DFT results

Formula  Space group  Case  Method  Remark  Result  experiment
InGe₂SbS₅  -  nanosheet, isotropic in-plane strain of +1.2%  r2SCAN meta-GGA  -  direction-averaged hole mass mh (harmonic mean) 0.777 m₀; energy relative to the unstrained structure 2.500 meV/atom; average in-plane stress (tensile positive) 2.303 N/m  -
open-framework Si (Si24)  Cmcm  -  GFN1-xTB (tight binding)  -  direction-averaged hole mass mh (harmonic mean) 0.452 m₀  Si (Fd-3m): hole mass 0.52 m_e
CdLi₃Na₃Br₈  #12  +1.5% (100) biaxial strain  GGA-PBEsol  doubtful  direction-averaged hole mass mh (harmonic mean) 1.419 m₀  -
GaInY₂S₆  #187  -  DFT-LDA  doubtful: the gap is so narrow that the bands may be inverted  direction-averaged hole mass mh (harmonic mean) 0.582 m₀  -